Compound; Space group; System; Functional; Remark; Result
alpha-Al₂O₃; R-3c; nearest-neighbor Y_Al–La_Al pair, charge +1, spin 1/2, about C1 symmetry, nucleus: Y with 10 O at 2.02 to 3.06 Å, part of the defect, 2.51 Å from the atom with the most spin; r2SCAN on HSE06 geometries; -; spin-up minus spin-down electron count in the atom's Voronoi cell -0.006 electrons
gaseous IrCp(chd); -; name: (1,3-cyclohexadiene)(cyclopentadienyl)iridium; binary-encounter-Bethe (BEB) theory on G0W0 levels//ωB97X-D3(BJ); not checked against measurements; "Maxwellian electron-impact ionization rate coefficient at Te = 2 eV 2.3e-15 m³/s; Maxwellian electron-impact ionization rate coefficient at Te = 3 eV 1.3e-14 m³/s; Maxwellian electron-impact ionization rate coefficient at Te = 5 eV 6.7e-14 m³/s; Maxwellian electron-impact ionization rate coefficient at Te = 10 eV 2.9e-13 m³/s"
a single Ta adatom at a B step (with a triangular microfacet) of Ir(111); -; -; transition-state theory on PBEsol with r2SCAN+rVV10's prefactor; the same calculation in r2SCAN+rVV10 missed its lab check on barriers; "rate constant k(25 °C) per path for descent of the step by hopping 2.5e-05 s⁻¹; rate constant k(100 °C) per path for descent of the step by hopping 0.065 s⁻¹; rate constant k(250 °C) per path for descent of the step by hopping 530 s⁻¹; rate constant k(400 °C) per path for descent of the step by hopping 77000 s⁻¹"
amorphous 1:3:6 indium-gallium-zinc oxide; -; "Ga atom (bonded to 4 O; 3.27 Å from the defect) at an O vacancy holding one H (charge +1; as H on metal; the missing O was bonded to 1 Ga and 3 Zn; nearest metals Zn at 1.6 Å, Ga at 2.3 Å, Zn at 2.5 Å, Ga at 3.0 Å and Zn at 3.2 Å)"; r²SCAN; "not checked against measurements; a learned potential made the glass; without the cell's charged background, about 0.2 eV higher per unit of positive charge; with the core hole its sign may differ"; "initial-state Ga 1s core-level binding energy shift relative to the Ga average in the defect-free film -0.01 eV; change in the atom's initial-state Ga 1s binding energy on introducing the defect -0.06 eV"